DFT results

SnSi2CGe2 (space group P3m1) | r2SCAN+SOC | E_form 0.2 eV atom⁻¹